Computed values

crystal & symmetry & theory & computed band gap [eV] \\
\hline
orthorhombic strontium lutetium sulfide SrLu2S4 & Pnma, No. 62 & G0W0 with spin-orbit coupling & 3.2 \\
AlSe & R3m & an optimally tuned hybrid with spin-orbit coupling & 2.2 \\
orthorhombic Hf-Pd-Cu compound Hf4PdCu & Cmmm, No. 65 & DFT (PBEsol) & 0.0 \\
orthorhombic zirconium tungsten nitride Zr3WN6 & Cmc2_1, No. 36 & HSE06 hybrid DFT & 2.6 \\